Simulation summary

HSE06 gives cubic ZnO2 a min. optical phonon freq. at Γ (imag. as negative) of 135.0 1/cm.

HSE06 gives PbTi2O5 (C2) (on the lattice of BaTi2O5) a min. optical phonon freq. at Γ (imag. as negative) of -50.69 1/cm.

PBE0 predicts that Li2MgBr4 (Cmmm) (+0.75% shear strain between [100] and [001]) has a min. optical phonon freq. at Γ (imag. as negative) of 61.45 1/cm.

B3LYP+SOC predicts that AlRbPH (P6_3mc) (+3% biaxial (0001) strain at constant perpendicular cell length) has a min. optical phonon freq. at Γ (imag. as negative) of 53.91 1/cm.

r2SCAN gives AuScS2 (P3m1) a min. optical phonon freq. at Γ (imag. as negative) of -79.84 1/cm, an ε_∞ (isotropic average) of 9.545 and an orientationally averaged refractive index in the long-wavelength limit of 3.090.

MACE-MPA-0 (machine-learned potential) predicts that SrSi4O9 (C2) has a min. optical phonon freq. at Γ (imag. as negative) of 70.30 1/cm.

LDA gives La3ScO (Pm-3m) a min. optical phonon freq. at Γ (imag. as negative) of 80.89 1/cm.

PBEsol predicts that CsRbMg3SiAs4 (P2) (+1.5% shear strain between [010] and [100]) has a min. optical phonon freq. at Γ (imag. as negative) of 41.33 1/cm.

PBEsol gives AlPt2Y (R-3m) a min. optical phonon freq. at Γ (imag. as negative) of 111.1 1/cm, a ρ_ph(300 K) in the ab plane of 10.68 micro-ohm cm, a c-axis electron-phonon resistivity at 300 K of 24.74 micro-ohm cm, a λ_e-ph of 0.388 and a mean free path l_e of conduction electrons at 300 K of 8.579 nm.

HSE06 gives CuYSi (P4/nmm) a min. optical phonon freq. at Γ (imag. as negative) of 123.9 1/cm.

PET-MAD-S 1.6 (machine-learned potential) predicts that PtV3N (Pm-3m) has a min. optical phonon freq. at Γ (imag. as negative) of 157.7 1/cm.

HSE06 predicts that TaK3S4 (I-43m) has a min. optical phonon freq. at Γ (imag. as negative) of 44.85 1/cm.